Computed values

NiLiAs [F4̄3m] / HSE / volume: 13.8 Å³ per atom
ZnAl₂C [R3̄m] / GGA-PBEsol / formation enthalpy: 0.13 eV/atom
SnSi₂O₆ [C222], +2.4% biaxial strain in the (001) plane, other dimensions held / mBJ (remark: doubtful) / reciprocal of the direction-averaged inverse hole effective mass: 3.073 m_e
γ′-Ni3Al [Pm-3m] / PET-OMat-S (machine-learned potential) / volume: 11.2 Å³ per atom
MnAl [P4/mmm], +3% uniaxial strain along [110] / GGA-PBEsol / average transverse strain: -1.103 %
LiSc₂NbO₆ [P2₁/c] / HSE / formation enthalpy: -3.14 eV/atom
BaAu2Al2 [P4/nmm], at 0.5 GPa / LDA / electronic density of states near the Fermi level (within about 0.2 eV): 0.613 states/eV per atom
IrMoO5 [Amm2], at 8 GPa / LDA / electronic density of states near the Fermi level (within about 0.2 eV): 0.257 states/eV per atom
K2CP2 [I4/mmm] / rSCAN (remark: doubtful: it includes the strain energy of another functional's geometry) / formation enthalpy: -0.15 eV/atom
Ba3SrO4 [Cmmm] / LDA / formation enthalpy: -2.87 eV/atom
cubic perovskite barium nickelate [Pm3̄m], on the lattice of SrNiO3 / r2SCAN+rVV10 (remark: doubtful) / total magnetic moment per atom: 0.28 μB/atom
W₂TaS₄Te₂ [P3m1] / rev-vdW-DF2 / volume: 20.9 Å³ per atom
Al₄B₂N₂As₃P [P1], at 15 GPa / GGA-PBEsol / volume: 13.4 Å³ per atom
antifluorite Mg2Ge [Fm-3m] / r²SCAN / computed lowest direct bandgap: 1.688 eV; vs experiment: smallest direct gap 1.64 eV (antifluorite, E0 transition at k = 0, tentative assignment, electroreflectance)
SrRuO3 [I4/mcm], at 1.5 GPa / HSE / computed band gap E_g: 0.00 eV; vs experiment: SrRuO3 (phase not stated) at ambient pressure: band gap 0 eV (metallic, no gap)
Ni₃AgCuAl₃ [Pmm2] / LDA / electronic density of states near the Fermi level (within about 0.2 eV): 0.470 states/eV per atom